Q: What does PBEsol (partly with r2SCAN force constants) + T-matrix and Boltzmann transport give for Hf(Ge) in rutile GeO2 (neutral, 1e20 defects/cm³) (remark: the same calculation in r2SCAN missed its lab check)?
A: The κ_lat perpendicular to c at 300 K is 27.3 W/mK and the phonon thermal conductivity parallel to the c-axis at T = 300 K is 43.2 W/mK.